Formula, System, Theory, Remark, Thermodynamic charge transition level ε(+4/+3) above the valence-band maximum of bixbyite In2O3 [eV], Thermodynamic charge transition level ε(+3/+2) above the valence-band maximum of bixbyite In2O3 [eV]
V_O + 2H near the interface of a-Al2O3 on bixbyite In2O3(001), 4.7 Å into the bixbyite In2O3 from interface 1, HISS, one site in one model; a metastable level in HSE06; the passivant doesn't stay bonded at the defect; the same calculation in HSE06 missed its lab check, 3.08, 2.11